Simulation summary

A15 Ta3Au (Pm-3n), Lu substituting for Au, 1 in 8; PBEsol; electronic DOS in a window of about ±0.4 eV centered on the Fermi energy: 1.054 states/eV per atom
ZrCoZn (P-62m), (10-10) surface, 5.9 Å film; MVS; work function Φ: 3.76 eV
Ni2SiO4 (Fd-3m), Au substituting for Ni, 1 in 16; r²SCAN; unit-cell edge length a: 8.092 Å; doped-site bond distance d_avg, averaged over the 6 nearest neighbours: 2.257 Å; volumetric strain based on volume per atom: 1.893 %
cubic K₂NaCoN₆O₁₂ (Fm-3), neutral interstitial H atom, simulation box of 44 atoms; r2SCAN+rVV10; cell spin magnetic moment: 1 μ_B; largest atomic spin magnetic moment: 0.248 μ_B
Cd3Zn2Se2Te3 (Imm2); PBEsol; polycrystalline transverse sound velocity: 1.740 km s⁻¹; Debye temperature from elastic wave velocities: 189.2 K
Cs4TeHI (I4mm), neutral Te-on-I antisite, 35-atom cell; LDA (remark: doubtful); cell spin magnetic moment: 0.000 μ_B; largest atomic spin magnetic moment: 0.000 μ_B
trigonal CaSn₂Te₃ (P-3m1); r2SCAN+rVV10; formation energy per atom: -0.79 eV atom⁻¹
ordered K₀.₅Na₀.₅GeAs, (11-20)-oriented film, t ≈ 8 Å, outermost Na atoms replaced with In; HSE12s; conduction band minimum below the vacuum level: 2.61 eV
BaSn5Te6 (C2/m), neutral Sn vacancy (site 1 of 3), 36-atom cell; HSE06; computed largest energy gap near the Fermi level: 0.853 eV; computed electronic gap between occupied and empty levels: 0.000 eV
NaAgCdSe2 (P3m1), (11-20) surface, 4.3 Å film; r²SCAN (remark: doubtful: it includes the strain energy of another functional's geometry); E_surf: 0.37 J m-2
tetragonal BaIr₂Sn₂(100) (I4/mmm), 8.9 Å thick film; r²SCAN (remark: doubtful: it includes the strain energy of another functional's geometry); E_surf: 0.92 J m-2
monoclinic ordered Cs₀.₄Li₀.₆I (C2/m), Te dopant on an I site (3-fold site), 6.67% Te doping; PBEsol; cell spin magnetic moment: 1 μ_B; largest atomic spin magnetic moment: 0.442 μ_B
tetragonal La₂Pd₃CuAl₄ (P-4m2), Ni dopant on a Cu site, site fraction 1/4; r²SCAN; unit-cell edge length a: 4.398 Å; c-axis length: 10.06 Å; doped-site bond distance d_avg, averaged over the 4 nearest neighbours: 2.457 Å; volumetric strain based on volume per atom: -0.334 %
In3Al5P6Sb2 (Cm); r2SCAN+D4+SOC; electronic DOS in a window of about ±0.4 eV centered on the Fermi energy: 0.077 states/eV per atom
rhombohedral Li₂SeI₆ (R-3), two-dimensional structure, number of layers: 2; HISS+SOC; computed lowest direct band-gap energy E_dir: 2.465 eV
orthorhombic Mn₂Fe₃Al₃(010) (Immm), 7.9 Å thick film; PBEsol (remark: doubtful); work function Φ: 4.96 eV
orthorhombic Mg₁₄AlSn (Amm2), neutral antisite Al on the Mg sublattice (site 2 of 7), simulation box of 32 atoms; HSE06 (remark: doubtful); electronic DOS in a window of about ±0.4 eV centered on the Fermi energy: 0.364 states/eV per atom
tetragonal CaRhSiN (P4/nmm); PBEsol; incompressibility: 127 GPa
tetragonal LaAgCuGe₂ (I-4m2), neutral interstitial La, simulation box of 25 atoms; r²SCAN; displacement d_max of the most displaced host atom: 2.718 Å
tetragonal Ni₄Au₃ (I4/mmm); PET-OMat-S (machine-learned potential); volume: 13.8 Å³/atom
NbW3S4Te4 (Pm), Se substituting for S (site 2 of 4), 1 in 8; r2SCAN+D3(BJ); unit-cell edge length a: 5.870 Å; lattice parameter b: 3.397 Å; c-axis length: 13.54 Å; doped-site bond distance d_avg, averaged over the 3 nearest neighbours: 2.581 Å; volumetric strain based on volume per atom: 1.012 %
niggliite (PtSn), As dopant on a Sn site, site fraction 1/24; HSE06; substitutional energy: 0.93 eV
cubic ZrPtPdIn(110) (F-43m), 6.9 Å thick film; mBEEF; electronic DOS in a window of about ±0.2 eV centered on the Fermi energy: 0.521 states/eV per atom
monoclinic Zr₂Nb₂WC₅ (Cm), neutral vacant Zr site (site 1 of 2), 30-atom cell, chemical potentials of the pure elements; TM (remark: doubtful: it includes the strain energy of another functional's geometry); E_f: 6.95 eV